Mn₅Co₄Pt (No. 123) was studied in PET-OMat-S (machine-learned potential), where its VRH shear modulus G equals 81.09 GPa, its E_Hill equals 214.0 GPa, its elastic modulus C11 equals 261.2 GPa, its elastic modulus C12 equals 137.8 GPa, its elastic modulus C13 equals 176.4 GPa and its elastic modulus C33 equals 295.1 GPa.

Within r²SCAN, Mn₃AlC (No. 221) (under 10 GPa pressure) is found to have a net magnetic moment μ of 1.71 μ_B/atom. In the lab, Mn3AlC (Pm-3m) at ambient pressure shows a saturation moment per atom of 0.756 μB.

Within r²SCAN, NaGe5 (P-421m) (+2% uniaxial strain along [110], other dimensions held) is found to have a density of states within about 0.4 eV of the Fermi energy of 0.187 states/eV per atom and a uniaxial stress (tension positive) of 2.677 GPa.

Within LDA, WVO₄ (No. 30) is found to have a net magnetic moment μ of 0.19 μ_B/atom.

Within SevenNet-0 (machine-learned potential), Al₂Ga₂PAs₃ (No. 160) is found to have a formation energy from the elements of -0.46 eV atom⁻¹.

Tl₂Pb₂CuO₆ (No. 139) was studied in PBE, where its density of states within about 0.4 eV of the Fermi energy equals 0.092 states/eV per atom.

SrPbO2 (R-3m) (at 4 GPa) was studied in PET-MAD-S 1.6 (machine-learned potential), where its mean atomic volume equals 16.8 Å3/atom.

Fe₃Cu₃Sb₂ (No. 115) was studied in MACE-MPA-0 (machine-learned potential) (remark: without LO-TO splitting), where its maximum zone-center phonon frequency (no LO-TO splitting) equals 190 cm^-1.